Calculated properties

Q: What does DFT-r2SCAN give for BeSiO3 in R-3c, rhombohedral (temperature: 300)?
A: The maximum directional lattice thermal conductivity at room temperature from the Boltzmann transport equation with r2SCAN is 19.97 W/m·K, the mean κ_lat at room temperature with no phonon–isotope scattering (r2SCAN phonon BTE) is 17.13 W/m·K, the four-phonon (4ph) share of scattering among the phonons responsible for heat transport at room temperature from the Peierls–Boltzmann equation in r2SCAN is 12.2 %, the MFP below which phonons contribute 50% of κ_lat at room temperature (r²SCAN, BTE) is 31.0 nm, the r2SCAN phonon thermal conductivity in the a direction at room temperature from Boltzmann transport theory is 15.65 W/m·K and the b-axis κ_l at room temperature obtained by solving the BTE with the r²SCAN functional is 15.65 W/m·K.

Task: estimate the r2SCAN+rVV10 result for ordered Mg0.5Cd0.5I2 in R-3m, rhombohedral.
Answer: maximum directional lattice thermal conductivity at room temperature from the Boltzmann transport equation with r2SCAN 1.97 W/m·K

Q: What does DFT-r2SCAN give for GdAl(BO3)2 in Ibam (temperature: 300) (remark: without scattering by spins)?
A: The maximum directional lattice thermal conductivity at room temperature from the Boltzmann transport equation with r2SCAN is 6.30 W/m·K, the mean κ_lat at room temperature with no phonon–isotope scattering (r2SCAN phonon BTE) is 5.49 W/m·K, the r2SCAN phonon thermal conductivity in the a direction at room temperature from Boltzmann transport theory is 6.30 W/m·K, the b-axis κ_l at room temperature obtained by solving the BTE with the r²SCAN functional is 4.31 W/m·K and the lattice contribution to the c-axis thermal conductivity at room temperature from Boltzmann transport theory at the r2SCAN level is 5.65 W/m·K.

Q: What does DFT-r2SCAN give for Li2MgCrRe2B6P12 in Cmc21, orthorhombic?
A: The maximum directional lattice thermal conductivity at room temperature from the Boltzmann transport equation with r2SCAN is 10.39 W/m·K.

Q: What does DFT-r2SCAN give for delafossite LuAgO2 in R-3m (temperature: 300)?
A: The maximum directional lattice thermal conductivity at room temperature from the Boltzmann transport equation with r2SCAN is 13.56 W/m·K, the mean κ_lat at room temperature with no phonon–isotope scattering (r2SCAN phonon BTE) is 12.20 W/m·K, the four-phonon (4ph) share of scattering among the phonons responsible for heat transport at room temperature from the Peierls–Boltzmann equation in r2SCAN is 28.1 %, the MFP below which phonons contribute 50% of κ_lat at room temperature (r²SCAN, BTE) is 46.4 nm, the r2SCAN phonon thermal conductivity in the a direction at room temperature from Boltzmann transport theory is 11.44 W/m·K and the b-axis κ_l at room temperature obtained by solving the BTE with the r²SCAN functional is 11.44 W/m·K.

Q: What does DFT-r2SCAN give for stannite Cu2CdGeSe4?
A: The maximum directional lattice thermal conductivity at room temperature from the Boltzmann transport equation with r2SCAN is 4.31 W/m·K.

Task: estimate the DFT-r2SCAN result for YNbN2 in R3m.
Answer: maximum directional lattice thermal conductivity at room temperature from the Boltzmann transport equation with r2SCAN 60.14 W/m·K and r2SCAN lattice thermal conductivity to linear CTE ratio κ_L/α at room temperature 9.75 MW/m

Task: estimate the r2SCAN+rVV10 result for PtGeIrAsS2 in Pc, monoclinic (temperature: 300, grain: 20).
Answer: maximum directional lattice thermal conductivity at room temperature from the Boltzmann transport equation with r2SCAN 29.02 W/m·K, mean κ_lat at room temperature with no phonon–isotope scattering (r2SCAN phonon BTE) 27.86 W/m·K, four-phonon (4ph) share of scattering among the phonons responsible for heat transport at room temperature from the Peierls–Boltzmann equation in r2SCAN 2.4 %, MFP below which phonons contribute 50% of κ_lat at room temperature (r²SCAN, BTE) 176.2 nm, r2SCAN phonon thermal conductivity in the a direction at room temperature from Boltzmann transport theory 25.64 W/m·K and b-axis κ_l at room temperature obtained by solving the BTE with the r²SCAN functional 26.93 W/m·K

Q: What does DFT-r2SCAN give for TlCuThTe3 in Pnma, orthorhombic (temperature: 300)?
A: The maximum directional lattice thermal conductivity at room temperature from the Boltzmann transport equation with r2SCAN is 0.66 W/m·K, the mean κ_lat at room temperature with no phonon–isotope scattering (r2SCAN phonon BTE) is 0.58 W/m·K, the four-phonon (4ph) share of scattering among the phonons responsible for heat transport at room temperature from the Peierls–Boltzmann equation in r2SCAN is 10.8 %, the MFP below which phonons contribute 50% of κ_lat at room temperature (r²SCAN, BTE) is 19.2 nm, the r2SCAN phonon thermal conductivity in the a direction at room temperature from Boltzmann transport theory is 0.55 W/m·K and the b-axis κ_l at room temperature obtained by solving the BTE with the r²SCAN functional is 0.66 W/m·K.

Q: What does DFT-r2SCAN give for ZnBe31O32 in P-4m2, tetragonal?
A: The maximum directional lattice thermal conductivity at room temperature from the Boltzmann transport equation with r2SCAN is 161.49 W/m·K.

Task: estimate the DFT-r2SCAN result for AlSi2As in R3m, rhombohedral (temperature: 300).
Answer: maximum directional lattice thermal conductivity at room temperature from the Boltzmann transport equation with r2SCAN 73.33 W/m·K, mean κ_lat at room temperature with no phonon–isotope scattering (r2SCAN phonon BTE) 68.12 W/m·K, four-phonon (4ph) share of scattering among the phonons responsible for heat transport at room temperature from the Peierls–Boltzmann equation in r2SCAN 7.4 %, MFP below which phonons contribute 50% of κ_lat at room temperature (r²SCAN, BTE) 266.4 nm, r2SCAN phonon thermal conductivity in the a direction at room temperature from Boltzmann transport theory 73.33 W/m·K and b-axis κ_l at room temperature obtained by solving the BTE with the r²SCAN functional 73.33 W/m·K

Task: estimate the DFT-r2SCAN result for MgPtTeO6 in P-31c.
Answer: maximum directional lattice thermal conductivity at room temperature from the Boltzmann transport equation with r2SCAN 22.92 W/m·K